DFT results

Formula & Space group & System & Theory & Remark & Result \\
\hline
HfPtTe$_{4}$ & P$\bar{3}$m1, trigonal & neutral vacant Te site (VTe) (next to 3 Hf), 24-atom supercell, referenced to the pure elements & rev-vdW-DF2 & doubtful: it includes the strain energy of another functional's geometry & E$_{f}$ 3.46 eV \\
K4Ag2SbBi & Amm2 & - & GGA-PBEsol & - & calculated density 4.302 g/cm³; mean NN distance 3.138 Å; lattice constant a 6.237 Å; b-axis lattice constant 10.52 Å; unit-cell parameter c 8.270 Å; mean K–neighbor distance (15 nearest neighbors) 3.886 Å \\
Y$_{3}$NiIn$_{2}$Ga$_{3}$ & P$\bar{6}$2m, hexagonal & - & GGA-PBEsol & - & compression modulus 77 GPa \\
SnSSe & C2/c, monoclinic & nanosheet, 1 monolayer & HISS & - & IP 7.17 eV \\
ZrRhZnIn & F$\bar{4}$3m, cubic & - & r²SCAN & - & lattice constant a 6.507 Å \\
BaPb$_{2}$C$_{2}$O$_{6}$F$_{2}$ & R$\bar{3}$m, rhombohedral & nanosheet, 3-layer & rVV10 & - & electron affinity (EA) 1.58 eV \\
RbScTe$_{2}$ & P6$_{3}$/mmc, hexagonal & (11$\bar{2}$0) surface plane, 4.3 Å thick layer & r²SCAN+D3(BJ) & - & surface energy per unit area 0.33 J/m² \\
CaBiO$_{3}$ & R3, rhombohedral & Ca-site Na (NaCa) (site 2 of 2), 12.5% Na substitution & DD-RSH-CAM & - & calculated largest gap near E$_{F}$ 2.369 eV; total spin magnetic moment of the cell 1 Bohr magnetons; largest local magnetic moment (spin contribution) 0.088 Bohr magnetons \\
calcium dioxide & - & (001)-oriented film, approximately 14 Å thick, with Ba on the outermost Ca sites & r²SCAN & - & IP 1.25 eV \\
Hf$_{2}$Zr$_{2}$Al$_{3}$ & Cmmm, orthorhombic & neutral Hf antisite on the Al site (HfAl) (site 1 of 2), calculated in a cell of 28 atoms & LDA & - & N(E) within ~0.4 eV of E$_{F}$ 0.750 states/eV per atom \\
Al$_{5}$PSb$_{4}$ & I$\bar{4}$, tetragonal & neutral vacant Sb site (VSb), 40-atom supercell, referenced to the pure elements & r²SCAN & - & E$_{f}$ 3.82 eV \\
La$_{4}$GeP$_{2}$ & Cmcm, orthorhombic & (110) surface plane, 8.1 Å thick layer & HSEsol & doubtful: it includes the strain energy of another functional's geometry & surface energy per unit area 1.11 J/m² \\
Cu$_{2}$SiSe$_{3}$ & Cmc2$_{1}$, orthorhombic & - & N12 & doubtful: it includes the strain energy of another functional's geometry & enthalpy of formation -0.25 eV/atom \\
TiSn$_{2}$PtS$_{8}$ & P2/m, monoclinic & neutral vacant S site (VS) (next to 2 Sn and 1 Ti), calculated in a cell of 24 atoms & r²SCAN & - & N(E) within ~0.4 eV of E$_{F}$ 0.132 states/eV per atom \\
Sn$_{7}$SiGe$_{8}$ & Cm, monoclinic & - & HSE06 & - & N(E) within ~0.4 eV of E$_{F}$ 0.076 states/eV per atom \\
Ca$_{2}$AlF$_{8}$ & - & (100)-oriented film, around 13 Å in thickness, indices relative to the ordered structure's axes, outermost Ca exchanged for Sr & GGA-PBEsol & - & mean NN distance 1.980 Å; vertical height h between the lowest and highest atoms 11.43 Å; d$_{NN}$ between a substituted site and the rest of the film 2.267 Å \\
TaMo$_{2}$C & P6$_{3}$/mmc, hexagonal & (11$\bar{2}$0) surface plane, 4.5 Å thick layer & optB88-vdW & doubtful: it includes the strain energy of another functional's geometry & surface energy per unit area 2.86 J/m² \\
Sr$_{3}$IrN$_{3}$ & P6$_{3}$/m, hexagonal & neutral O interstitial (O$_{i}$), 28-atom supercell, referenced to the pure elements & rMS-RPBEl & doubtful: it includes the strain energy of another functional's geometry & E$_{f}$ -3.95 eV \\
Ba5Ta4O15 & P-3m1 & P substituting for O (site 1 of 3), 1 in 15 & LDA & doubtful & total spin magnetic moment of the cell 0.046 Bohr magnetons; largest local magnetic moment (spin contribution) 0.014 Bohr magnetons \\
SnAsTe$_{3}$ & - & As-site Al (AlAs) in a sheet, 1 in every 7 substituted & GGA-PBEsol & - & energy of substitution -1.03 eV \\
HfZrS$_{2}$Se$_{2}$ & C2/m, monoclinic & nanosheet, 2-layer & HSE06+D3(BJ) & - & calculated energy gap 1.45 eV \\
Pb8Se3S5 & P2/m & - & LAK & - & median energy of optical excitations 3.440 eV \\
Ta$_{3}$Nb$_{2}$Fe & Cmmm, orthorhombic & - & MACE-MPA-0 (machine-learned potential) & - & wavenumber of the lowest-lying optical phonon at the Brillouin zone centre (negative if imaginary) 93.22 cm^-1 \\
Ga$_{2}$AlAsSb$_{2}$ & P2, monoclinic & Sb-site Ge (GeSb) (site 3 of 3), 1 in every 8 substituted & GGA-PBEsol & - & energy of substitution 0.45 eV \\
AuAgCu2 & Pmmm & (110) surface, 6.6 Å film & PET-OMat-S (machine-learned potential) & - & surface energy per unit area 1.00 J/m² \\
InAl$_{4}$As$_{2}$Sb$_{3}$ & Cm, monoclinic & (010) surface plane, 4.3 Å thick layer & r²SCAN & - & calculated minimum direct energy gap 1.956 eV \\
Ru$_{2}$Co & P$\bar{6}$m2, hexagonal & (11$\bar{2}$0) surface plane, 4.0 Å thick layer & r²SCAN & - & net spin moment 1.12 μ_B/atom \\
Ni$_{2}$AgCuIn$_{8}$ & P422, tetragonal & - & MACE-MPA-0 (machine-learned potential) & - & c$_{44}$ 12.99 GPa; ν (Hill average) 0.363; longitudinal sound speed in the polycrystalline material 3.256 km/s; transverse elastic wave velocity in the polycrystal 1.510 km/s; Debye characteristic temperature from elastic data 185.9 K \\
Sr$_{4}$SnP & P4/mmm, tetragonal & (101) surface plane, 4.4 Å thick layer & HSE12 & doubtful: it includes the strain energy of another functional's geometry & surface energy per unit area 0.40 J/m² \\
YPd$_{5}$Ga & P4/mmm, tetragonal & neutral native Ga interstitial (Ga$_{i}$), calculated in a cell of 28 atoms & HSE06 & - & N(E) within ~0.4 eV of E$_{F}$ 0.173 states/eV per atom \\
Mg$_{2}$Pd & I4$_{1}$/amd, tetragonal & neutral vacant Pd site (VPd), supercell size: 48 atoms, chemical potential limit: Mg-rich & PET-OMAD-S (machine-learned potential) & - & E$_{f}$ 0.35 eV \\
Nb$_{5}$Cu & P4/mmm, tetragonal & (110) surface plane, 9.3 Å thick layer & SG4 & doubtful: it includes the strain energy of another functional's geometry & surface energy per unit area 2.43 J/m² \\